Calculations on monoclinic Si<sub>2</sub>SO<sub>3</sub> in C2 (C2-type order, 38% pairs of dissimilar atoms) with SCAN (remark: doubtful: it includes the strain energy of another functional's geometry) yield an E − E(C2 order, 54% unlike pairs) of -23.76 meV/atom.